Computed values

The (100) surface of BaCoSi in P4/nmm (9.7 Å film) was studied in DFT-r2SCAN, where its work function Φ equals 2.58 eV.